First-principles data

KCuSe3 [C2/c, #15]; r²SCAN+rVV10; Fermi-level density of states: 0.20 per eV per atom
Na3AsS4 [P-421c, #114]; r2SCAN; energy separation ΔE to the next valence band: 0.00 eV
Sr8Mn2PtN8 [C2/m, #12]; r2SCAN; ΔHf: -0.86 eV/atom
Ni6Au2NS [R-3m, #166]; r2SCAN; NN Ni–N separation: 1.86 Å; NN Ni–S separation: 2.09 Å; NN Ni–Au separation: 2.74 Å
Cs2KInBr6 [P21/c]; r²SCAN+rVV10; ΔHf: -1.66 eV/atom
Zr6SiBi2 [P-62m, #189]; r2SCAN (remark: metallic, and in good metals electrons carry most of the heat); Pugh's ratio B/G: 1.95; longitudinal wave speed cL: 4.82 km/s; transverse sound velocity: 2.66 km/s; vm: 2.96 km/s; Debye temperature: 312 K; minimum phonon thermal conductivity: 0.71 W/m·K
Zr3Cu3Al2 [P63/mcm, #193]; r2SCAN; imaginary part of the dielectric constant due to interband transitions at 3 eV: 13; imaginary part of the dielectric constant due to interband transitions at 5 eV: 10
Cs3UBr6 [P21/c, #14]; r²SCAN+U; ΔHf: -1.98 eV/atom
Hf2CrFe3 [R-3m, #166]; r2SCAN; average atomic basin volume of hafnium from Bader analysis: 14.4 Å^3; average atomic basin volume of chromium from Bader analysis: 13.7 Å^3; average atomic basin volume of iron from Bader analysis: 14.8 Å^3
HfMn2Pt5 [I4/mmm]; r2SCAN; max. atomic-sphere spin moment ms: 3.98 Bohr magnetons
VS2 [P-6m2, #187]; r²SCAN+rVV10; mean atomic volume: 19.2 Å^3/atom
Ti5Rh4Cu [P4/mmm, #123]; r2SCAN; color coordinate L*: 69; a*: 6; CIELAB b*: -6; colour coordinate C* (CIELAB): 9
Ti2IBr3 [Pmn21]; r²SCAN+U+rVV10; density-of-states mass md* for holes: 11 mₑ; effective density of states for holes at T = 300 K: 8.7e+20 cm⁻³; energy separation to the next valence band of the same spin: 0.02 eV
MgTi5Co4 [P4/mmm, #123]; r2SCAN; NN Ti–Co separation: 2.56 Å; closest Mg–Mg contact distance: 2.98 Å
Ca4GeS5 [I4, #79]; r²SCAN+SOC; valence-band spin splitting: 0.00 meV; conduction-band spin splitting Δc: 0.00 meV
Tl2Ba2O5 [Pnma, #62]; r²SCAN shifted to the HSE06 gap; calculated absorption onset energy minus bandgap: 0.39 eV; photon energy at which the direct absorption coefficient reaches 10 μm⁻¹: 1.77 eV; direct-transition absorption coefficient α(589 nm): 5.3 per μm; ideal solar cell efficiency for a 0.5 μm thick absorber with direct absorption only: 21.2 %